When an In atom (with a share of the trapped electrons; neighbours O at 2.09, 2.22, 2.32 and 2.33 Å; nearest metal Zn at 2.49 Å; 3.37 Å from the defect) at interstitial H (charge -1; as a hydroxyl; nearest metals Ga at 2.3 Å, Zn at 2.5 Å, Zn at 2.6 Å, In at 3.0 Å and Zn at 3.1 Å) in melt-quenched amorphous InGaZnO₄ (quench rate 3 K/ps) is calculated with LAK ΔSCF on r2SCAN geometries (remark: not checked against measurements; a learned potential made the glass; it may ionize in a larger cell; metals trap two of the electrons, and in HSE06 such forms are almost never as stable as charge +1; without the cell's charged background, about 0.2 eV higher per unit of positive charge), the core-level In 3d binding-energy shift (relative to its element's mean in the defect-free film) is -0.59 eV.